Calculated properties

* CaTi3N4 (C2/m): r2SCAN atomic volume 10.4 Å³ per atom
* defect chalcopyrite mercury selenogallate (I4̄, #82): r2SCAN+rVV10, with polar phonons by Feynman's polaron electron large-polaron effective mass 0.151 m0, m_pol* (large hole polaron) 0.695 m0
* Ba₂ZrPoO₆ (R3̄, #148): r2SCAN calculated bandgap energy 3.09 eV
* clinopyroxene CaZnGe₂O₆ (C2/c, #15): HSE06 heat of formation -2.03 eV/atom
* Sr₄H₄I₃Cl (Pmm2, #25): r2SCAN+rVV10 atomic volume 24.1 Å³ per atom
* Cu3Au-type Mn₃Rh: r2SCAN net magnetization 0.97 μ_B/atom
* Ba₂CaF₆ (P6̄2m, #189): r2SCAN high-frequency dielectric constant 2.47, wavenumber of the softest optical phonon 73 1/cm, maximum vibrational wavenumber 400 1/cm
* Ca2Tl5Bi (I4/mmm): r2SCAN atomic volume 28.9 Å³ per atom
* NaAg2SbO4 (P2/c): r2SCAN density 6.59 g/cc, ΔE vs. competing phases 30 meV/atom, cohesive energy per atom 3.73 eV/atom
* dirhodium trioxide(II): r2SCAN proportion of κL due to wave-like phonon tunnelling at 300 K (Boltzmann equation, r2SCAN) 1 %, max/min LTC anisotropy at 300 K (DFT-r2SCAN + BTE) 1.18, lowest principal lattice thermal conductivity at 300 K from the phonon Boltzmann equation with r2SCAN force constants 43.87 W/(m K), r2SCAN BTE mode-averaged phonon linewidth normalized by frequency at 300 K 0.4 %, highest principal lattice thermal conductivity (LTC) at 300 K from an r2SCAN phonon BTE calculation 51.84 W/(m K), thermal-conductivity-weighted median phonon mean free path at 300 K from r2SCAN BTE calculations 125.2 nm
* KB₅C (P4/nmm, #129): G₀W₀@r2SCAN min. Eg^dir (G0W0, r2SCAN start) 2.16 eV, G₀W₀/r²SCAN gap difference Eg(direct) − Eg(fundamental) 0.04 eV
* AgAuO₂ (C2/m, #12): HSE06 calculated bandgap energy 1.54 eV
* BiAlTe (P3m1): r2SCAN+D4 net magnetization 0.00 μ_B/atom
* La₂YAlC (P4/mmm, #123): r2SCAN net magnetization 0.00 μ_B/atom
* SrPb₂Sn (P3m1, #156): r2SCAN atomic volume 31.2 Å³ per atom
* BaNiP (P63/mmc): r2SCAN+rVV10, from the optical spectrum intraband plasma energy ħω_p 4.11 eV
* AgBiSbAs₅P₈ (Pnma, #62): LDA heat of formation 0.05 eV/atom
* PbZnF₆ (R3̄, #148): r2SCAN+rVV10 density 6.07 g/cc, ΔE vs. competing phases -22 meV/atom, cohesive energy per atom 3.58 eV/atom
* Cs₂Na₂ZrTe₄ (C222, #21): r2SCAN+rVV10 heat of formation -1.18 eV/atom
* Cs₂ZrO₃ (cesium metazirconate) (Cmcm, #63): r2SCAN high-frequency dielectric constant 3.38
* BaCdAsI (P3̄m1, #164), carriers: electrons: a thermal average over PBEsol's bands (fitted to HSE06's) conduction-band conductivity mass m*σ based on HSE06 band energies 0.174 m0
* HgSCN (C2/m): r2SCAN+D4 low-frequency dielectric constant 9.3
* SrZn₂ (Imma, #74), wavelength: 633, thickness: 10: PBEsol, for the best-conducting or the mean polarisation lowest plasmon excitation energy (polarization-averaged or polarized along the best-conducting direction) 10.46 eV
* Hf2Zr2CN3 (R-3m): r2SCAN atomic volume 12.1 Å³ per atom
* Ti3ZnC (Pm-3m): PBEsol heat of formation -0.53 eV/atom
* CaNbVO6 (Cm): r2SCAN+rVV10 heat of formation -2.98 eV/atom
* Si₂OI₂ (C2/m, #12), start: r²SCAN: G₀W₀@r2SCAN min. Eg^dir (G0W0, r2SCAN start) 2.06 eV, G₀W₀/r²SCAN gap difference Eg(direct) − Eg(fundamental) 0.08 eV
* Cs₂LiAsO₄ (Cmc2₁, #36): G₀W₀@r2SCAN (with r2SCAN's spin-orbit coupling added) calculated smallest direct gap from G0W0 with spin-orbit coupling 7.28 eV, lowest direct bandgap relative to the fundamental bandgap (one-shot GW with spin-orbit interaction) 0.00 eV
* CaBiS₂I (C2/m, #12): r2SCAN+rVV10 net magnetization 0.00 μ_B/atom
* CaNbO₂N (calcium niobium oxynitride) (Cc, #9): r2SCAN+rVV10 heat of formation -2.59 eV/atom
* CsRb₃Hg₃ (P6₃/m, #176): r2SCAN density 4.45 g/cc, ΔE vs. competing phases 16 meV/atom, cohesive energy per atom 0.82 eV/atom, N(EF) 0.48 per eV per atom
* CrAsS (Pmn2₁, #31): r2SCAN+rVV10 conduction-band density of states effective mass 1.31 m0, minimum directional electron effective mass 0.48 m0, largest principal value of the conduction-band effective mass tensor 1.55 m0, energy separation to the next conduction band at the CBM 0.36 eV, DOS effective mass md* for holes 0.83 m0, mh* along the lightest direction 0.25 m0